{"formula": "Si-I", "case": "(B_Si + C_i) complex, C3v-symmetric defect, net charge +1", "xc": "r2SCAN meta-GGA", "remark": "the structure may be metastable in r2SCAN", "B–C bond length at the defect (64-site supercell, single k-point) [Å]": 1.421, "net integrated spin magnetization [μ_B]": 0}
{"formula": "4H-SiC", "case": "(B_Si + C_i) complex, 4H host, defect with charge 0 and Cs point-group symmetry", "xc": "r2SCAN meta-GGA", "length of the shortest B–C bond at the defect center [Å]": 1.458, "net integrated spin magnetization [μ_B]": 1}